{"formula": "HoAl3", "sg": "R-3m, no. 166", "xc": "r2SCAN", "bulk modulus B_0 [GPa]": 80}
{"formula": "SrRuP", "sg": "P4/nmm", "xc": "r2SCAN+rVV10", "bulk modulus B_0 [GPa]": 47}
{"formula": "Al2TeS2", "sg": "I41md, no. 109", "xc": "r2SCAN+rVV10", "bulk modulus B_0 [GPa]": 33}
{"formula": "CaSn2GeTe4", "sg": "P2/m, no. 10", "xc": "r2SCAN+rVV10", "bulk modulus B_0 [GPa]": 47}
{"formula": "CaGeF6", "sg": "R-3, no. 148", "xc": "r2SCAN", "bulk modulus B_0 [GPa]": 12}
{"formula": "CoGa2", "sg": "Fddd", "xc": "r2SCAN", "bulk modulus B_0 [GPa]": 112}
{"formula": "Y2Pt2Al", "sg": "C2/c, no. 15", "xc": "r2SCAN", "bulk modulus B_0 [GPa]": 115}
{"formula": "ZrTaCr", "sg": "Imma, no. 74", "xc": "r2SCAN", "bulk modulus B_0 [GPa]": 122}
{"formula": "CaMnSnO4", "sg": "Imma, no. 74", "xc": "r2SCAN+U", "bulk modulus B_0 [GPa]": 129}
{"formula": "CsTh2(PO4)3", "sg": "C2/c", "xc": "r2SCAN", "bulk modulus B_0 [GPa]": 98}
{"formula": "YAg2AsSe4", "sg": "P2/m, no. 10", "xc": "r2SCAN", "bulk modulus B_0 [GPa]": 66}
{"formula": "Sc3Ir4Al8", "sg": "Fm-3m", "xc": "r2SCAN", "bulk modulus B_0 [GPa]": 160}